Computed values

- WMoTe4, sheet, +1.6% biaxial strain in its plane: HSE06 calculated band gap 1.39 eV
- ordered Sn₀.₅Ge₀.₅ in Pmna: WC calculated band gap 0.00 eV